1. Mg2GeO4 (space group Pbam), (010) surface, 4.5 Å film: MACE-MPA-0+D3(BJ) (machine-learned potential) surface energy 1.79 J/m²